DFT results

| Formula | System | Method | Remark | Zr 3d binding energy shift with respect to the same atom without the defect [eV] |
|---|---|---|---|---|
| amorphous SiO2 with an orthorhombic Hf0.5Zr0.5O2(100) overlayer | Zr atom (bonded to 7 O at 1.99 to 2.70 Å; 6.2 Å from the defect's centre; 1.3 Å into the orthorhombic Hf0.5Zr0.5O2 from the interface) at interstitial H (charge +1; 2.1 Å into the amorphous SiO2 from the interface) in a stack | r2SCAN ΔSCF on HSE06 geometries | atoms' shifts narrowly missed their lab check; one small model of the interface; the alloy is an ordered stand-in | 0.26 |